DFT results

At the r2SCAN with independent particles and HSE06's gap, at 589 nm level, SrBON (R3c) (gap: HSE06, wavelength: 589, thickness: 500) shows a real part of the refractive index at 589 nm (provided the direct gap exceeds the photon energy) of 1.89 and an optical birefringence at λ = 589 nm (provided ħω is below the direct bandgap) of 0.115.